DFT results

compound & case & method & smallest ∠(C–Ru–N) [degrees] & maximum bond angle θ(C-Ru-N) [degrees] & smallest ∠(H–Ru–N) [degrees] & maximum bond angle θ(H-Ru-N) [degrees] & N–Ru–N interatomic angle [degrees] \\
\hline
gaseous RuH(iPr-amd)(CO)2 & name: dicarbonyl(N,N'-diisopropylacetamidinato)hydridoruthenium & ωB97X-D3(BJ) & 103 & 166 & 96 & 97 & 61 \\